Simulation summary

According to HSE06+D3(BJ), Hf2S3Te [Pm, no. 6] has a ΔEf of -1.64 eV/atom.

According to HSE06, BaScZn4 [Pmmm] has a ΔEf of -0.17 eV/atom.

According to LDA, Pd5Sn [R32, no. 155] (remark: doubtful: it includes the strain energy of another functional's geometry) has a ΔEf of -0.33 eV/atom.

At the PBEsol level, O4SiSn [Pmmm, no. 47] shows a ΔEf of -2.02 eV/atom.

According to LDA, AlGaN2Y6 [Fm-3m, no. 225] has a ΔEf of -1.16 eV/atom.

According to r2SCAN, AlMo4NbPt2 [P-4m2, no. 115] has a ΔEf of -0.25 eV/atom.

At the SevenNet-0 (machine-learned potential) level, LiSnP [R-3m] shows a ΔEf of -0.39 eV/atom.

According to r2SCAN, Nb2Pd [P4/nmm] has a ΔEf of -0.24 eV/atom.

At the AM05 level, Fe6TlGe [P4/mmm] (remark: doubtful: it includes the strain energy of another functional's geometry) shows a ΔEf of 0.15 eV/atom.

At the r2SCAN level, MgSr2Zn [P4mm, no. 99] shows a ΔEf of -0.03 eV/atom.

At the r2SCAN+D3(BJ) level, PdPtSTe3 [P3m1, no. 156] shows a ΔEf of -0.36 eV/atom.

According to LAK, Ba3HfO9Zr2 [P-3m1, no. 164] (remark: doubtful: it includes the strain energy of another functional's geometry) has a ΔEf of -3.69 eV/atom.